{"compound": "SnMgCu2Te4", "space_group": "No. 121", "method": "HSE06+D3", "formation energy [eV per atom]": -0.4}
{"compound": "Sn4Ag4Ba3", "space_group": "No. 71", "system": "slab: large", "method": "DFT-r2SCAN", "adsorption energy of H by r2SCAN [eV]": -0.28}
{"compound": "Al5Cu4Ni", "space_group": "No. 12", "system": "(11-1) face, spin-unpolarized", "method": "DFT-r2SCAN", "work function [eV]": 4.3}
{"compound": "zirconium oxide", "space_group": "No. 29", "system": "(210) face", "method": "G0W0 from r²SCAN, with the vacuum from r²SCAN", "electron affinity by G0W0 at the most stable face [eV]": 1.99, "ionisation energy by G0W0 at the most stable face [eV]": 7.80, "experimental value": "ZrO2 (phase not stated): electron affinity 2.07 eV"}
{"compound": "CuLaBaS3", "space_group": "No. 62", "method": "DFT-r2SCAN", "elongation of the equilibrium shape": 1, "flatness of the equilibrium shape": 1.2, "share of the equilibrium shape on its main form of face [%]": 44, "mean surface energy of the equilibrium shape [J/m²]": 0.545, "formation energy of a 5 nm particle [eV per atom]": -1.887, "sphericity of the equilibrium shape": 0.89}
{"compound": "Ti3Te2", "space_group": "No. 139", "method": "r²SCAN+rVV10", "net magnetic moment [μB per atom]": 0.0}
{"compound": "ferberite (FeWO4)", "space_group": "P2/c", "method": "DFT-HSE06", "calculated band gap [eV]": 2.4}
{"compound": "InKSe2", "space_group": "No. 122", "system": "(101) face", "method": "r²SCAN+rVV10", "surface energy [J/m²]": 0.4}
{"compound": "Sc2In4O9", "space_group": "P-3c1", "system": "interstitial N", "method": "the study of a defect (r²SCAN, against HSE06's band edges)", "defect's formation energy in mid-gap, under the growth that favours it [eV]": 5.46, "interstitial's formation energy in mid-gap, from its element [eV]": 4.43}
{"compound": "CrNiAg2F7 weberite", "method": "r²SCAN+U", "mean surface energy of the equilibrium shape [J/m²]": 0.64, "share of the equilibrium shape on its main form of face [%]": 61, "flatness of the equilibrium shape": 1.11, "elongation of the equilibrium shape": 1.24, "formation energy of a 5 nm particle [eV per atom]": -2.117}
{"compound": "BaLa2Te5O14", "space_group": "No. 15", "method": "DFT-r2SCAN", "calculated band gap [eV]": 3.7}
{"compound": "Ga2MgSiN4", "space_group": "No. 121", "method": "r²SCAN+rVV10", "shear modulus [GPa]": 111, "Young's modulus [GPa]": 279}
{"compound": "Cu2GeTeS2", "space_group": "No. 36", "method": "DFT-HSE06", "calculated band gap [eV]": 1.1}
{"compound": "Al3Zr3C5", "space_group": "No. 194", "system": "interstitial P (P_i)", "method": "DFT-r2SCAN", "change of the cell's net moment with one P atom added [μB]": 0.00}
{"compound": "Pb7MnZr8O24", "space_group": "Pm", "method": "DFT-PBEsol", "volume [Å³ per atom]": 14}
{"compound": "Pd5CuTe8", "space_group": "No. 216", "method": "DFT-r2SCAN", "net magnetic moment [μB per atom]": 0.0}